DFT results

Calculations on LuNi₂SiH (space group Cmcm, #63) with DFT (r2SCAN) yield a mean net atomic charge of Lu from Bader analysis of 1.70 e, a mean net atomic charge of Ni from Bader analysis of -0.53 e, a mean net atomic charge of Si from Bader analysis of -0.17 e and a mean net atomic charge of H from Bader analysis of -0.46 e.
With r2SCAN+rVV10, we obtain for Yb₄Bi₃ (space group I-43d, #220) a mean net atomic charge of Yb from Bader analysis of 1.35 e and a mean net atomic charge of Bi from Bader analysis of -1.80 e.
With r2SCAN+rVV10, we obtain for K₄CaCl₆ (space group R-3c, #167) a mean net atomic charge of K from Bader analysis of 0.86 e, a mean net atomic charge of Ca from Bader analysis of 1.56 e and a mean net atomic charge of Cl from Bader analysis of -0.84 e.
With r2SCAN+rVV10, we obtain for Tl₃Sr₂PaS₆ (space group C2/m, #12) a mean net atomic charge of Tl from Bader analysis of 0.60 e, a mean net atomic charge of Sr from Bader analysis of 1.53 e, a mean net atomic charge of Pa from Bader analysis of 2.33 e and a mean net atomic charge of S from Bader analysis of -1.20 e.
Calculations on BaSr₃Pt (space group I4mm, #107) with r2SCAN+rVV10 yield a mean net atomic charge of Ba from Bader analysis of 0.74 e, a mean net atomic charge of Sr from Bader analysis of 0.62 e and a mean net atomic charge of Pt from Bader analysis of -2.59 e.
With DFT (r2SCAN), we obtain for CaCu3O(PO4)3 (space group P21/m) a mean net atomic charge of Ca from Bader analysis of 1.69 e, a mean net atomic charge of Cu from Bader analysis of 1.53 e, a mean net atomic charge of P from Bader analysis of 3.87 e and a mean net atomic charge of O from Bader analysis of -1.38 e.
With r2SCAN+rVV10, we obtain for TlSbCl₄ (space group P2₁/c, #14) a mean net atomic charge of Tl from Bader analysis of 0.79 e, a mean net atomic charge of Sb from Bader analysis of 1.69 e and a mean net atomic charge of Cl from Bader analysis of -0.62 e.
With DFT (r2SCAN), we obtain for AgZn5Ga2 (space group I4/mmm) a mean net atomic charge of Ag from Bader analysis of -0.34 e, a mean net atomic charge of Zn from Bader analysis of 0.09 e and a mean net atomic charge of Ga from Bader analysis of -0.05 e.
Calculations on Y₃InC₃ (space group Pmma, #51) with DFT (r2SCAN) yield a mean net atomic charge of Y from Bader analysis of 1.74 e, a mean net atomic charge of In from Bader analysis of -0.82 e and a mean net atomic charge of C from Bader analysis of -1.47 e.
Calculations on C₁₀H₆Cl₂O₂ (space group P2₁2₁2₁, #19) with r2SCAN+rVV10 yield a mean net atomic charge of C from Bader analysis of 0.13 e, a mean net atomic charge of H from Bader analysis of 0.25 e, a mean net atomic charge of O from Bader analysis of -1.19 e and a mean net atomic charge of Cl from Bader analysis of -0.24 e.
With DFT (r2SCAN), we obtain for K₂TlF₃ (space group C2/m, #12) a mean net atomic charge of K from Bader analysis of 0.87 e, a mean net atomic charge of Tl from Bader analysis of 0.81 e and a mean net atomic charge of F from Bader analysis of -0.85 e.
With DFT (r2SCAN), we obtain for Gd3WO6(BO3) (space group P63) a mean net atomic charge of Gd from Bader analysis of 2.24 e, a mean net atomic charge of W from Bader analysis of 3.11 e, a mean net atomic charge of B from Bader analysis of 2.40 e and a mean net atomic charge of O from Bader analysis of -1.36 e.
Calculations on Sr₄Mg (space group I4/m, #87) with DFT (r2SCAN) yield a mean net atomic charge of Sr from Bader analysis of 0.57 e and a mean net atomic charge of Mg from Bader analysis of -2.30 e.
Calculations on Hf₂Mn₃Ga (space group P6₃/mmc, #194) with DFT (r2SCAN) yield a mean net atomic charge of Hf from Bader analysis of 1.13 e, a mean net atomic charge of Mn from Bader analysis of -0.42 e and a mean net atomic charge of Ga from Bader analysis of -1.00 e.
Calculations on PdCu₂Zn (space group I-4m2, #119) with DFT (r2SCAN) yield a mean net atomic charge of Pd from Bader analysis of -0.51 e, a mean net atomic charge of Cu from Bader analysis of 0.07 e and a mean net atomic charge of Zn from Bader analysis of 0.38 e.
With DFT (r2SCAN), we obtain for Sc₅Mo (space group Cm, #8) a mean net atomic charge of Sc from Bader analysis of 0.68 e and a mean net atomic charge of Mo from Bader analysis of -3.42 e.
Calculations on Ca3Zn2Ga3 (space group Cmcm) with DFT (r2SCAN) yield a mean net atomic charge of Ca from Bader analysis of 1.34 e, a mean net atomic charge of Zn from Bader analysis of -0.57 e and a mean net atomic charge of Ga from Bader analysis of -0.97 e.
With DFT (r2SCAN), we obtain for Ag₃CrTi₃S₈ (space group R-3m, #166) a mean net atomic charge of Ag from Bader analysis of 0.54 e, a mean net atomic charge of Cr from Bader analysis of 1.40 e, a mean net atomic charge of Ti from Bader analysis of 1.78 e and a mean net atomic charge of S from Bader analysis of -1.05 e.
Calculations on V₂IrC (space group P6₃/mmc, #194) with DFT (r2SCAN) yield a mean net atomic charge of V from Bader analysis of 1.37 e, a mean net atomic charge of Ir from Bader analysis of -1.00 e and a mean net atomic charge of C from Bader analysis of -1.74 e.
Calculations on Ca4Sb6O19 (space group I23) with DFT (r2SCAN) yield a mean net atomic charge of Ca from Bader analysis of 1.66 e, a mean net atomic charge of Sb from Bader analysis of 3.08 e and a mean net atomic charge of O from Bader analysis of -1.32 e.
Calculations on Mg2PtAu4 (space group I4/mmm) with DFT (r2SCAN) yield a mean net atomic charge of Mg from Bader analysis of 1.63 e, a mean net atomic charge of Pt from Bader analysis of -0.84 e and a mean net atomic charge of Au from Bader analysis of -0.60 e.
With DFT (r2SCAN), we obtain for Sc₂Ni₉Sn (space group P4/mmm, #123) a mean net atomic charge of Sc from Bader analysis of 1.51 e, a mean net atomic charge of Ni from Bader analysis of -0.40 e and a mean net atomic charge of Sn from Bader analysis of 0.57 e.
Calculations on CsZnGaF₆ (space group Imma, #74) with DFT (r2SCAN) yield a mean net atomic charge of Cs from Bader analysis of 0.95 e, a mean net atomic charge of Zn from Bader analysis of 1.54 e, a mean net atomic charge of Ga from Bader analysis of 2.21 e and a mean net atomic charge of F from Bader analysis of -0.78 e.
With DFT (r2SCAN), we obtain for tantalum digermanide (space group P6₂22, #180) a mean net atomic charge of Ta from Bader analysis of 1.04 e and a mean net atomic charge of Ge from Bader analysis of -0.52 e.
With DFT (r2SCAN), we obtain for ZrCoGe (space group P4/nmm) a mean net atomic charge of Zr from Bader analysis of 1.52 e, a mean net atomic charge of Co from Bader analysis of -0.43 e and a mean net atomic charge of Ge from Bader analysis of -1.08 e.
With DFT (r2SCAN), we obtain for zeolite SSZ-24 (silicon(IV) oxide) a mean net atomic charge of Si from Bader analysis of 3.37 e and a mean net atomic charge of O from Bader analysis of -1.69 e.
Calculations on La₂Au₄AlSi₃ (space group P-4m2, #115) with DFT (r2SCAN) yield a mean net atomic charge of La from Bader analysis of 1.61 e, a mean net atomic charge of Au from Bader analysis of -1.46 e, a mean net atomic charge of Al from Bader analysis of 1.74 e and a mean net atomic charge of Si from Bader analysis of 0.29 e.
With DFT (r2SCAN), we obtain for Y₂Rh₃Si (space group R-3m, #166) a mean net atomic charge of Y from Bader analysis of 1.60 e, a mean net atomic charge of Rh from Bader analysis of -1.09 e and a mean net atomic charge of Si from Bader analysis of 0.07 e.
With DFT (r2SCAN), we obtain for La₈Co₄Au (space group C2/m, #12) a mean net atomic charge of La from Bader analysis of 0.83 e, a mean net atomic charge of Co from Bader analysis of -1.31 e and a mean net atomic charge of Au from Bader analysis of -1.43 e.
With r2SCAN+rVV10, we obtain for C₁₆H₁₈ (space group P2₁/c, #14) a mean net atomic charge of C from Bader analysis of -0.03 e and a mean net atomic charge of H from Bader analysis of 0.03 e.
With r2SCAN+rVV10, we obtain for Y₈As₄Se₃ (space group C2/m, #12) a mean net atomic charge of Y from Bader analysis of 1.61 e, a mean net atomic charge of As from Bader analysis of -1.99 e and a mean net atomic charge of Se from Bader analysis of -1.63 e.
Calculations on MnFe₆Co (space group R-3m, #166) with DFT (r2SCAN) yield a mean net atomic charge of Mn from Bader analysis of 0.32 e, a mean net atomic charge of Fe from Bader analysis of -0.01 e and a mean net atomic charge of Co from Bader analysis of -0.28 e.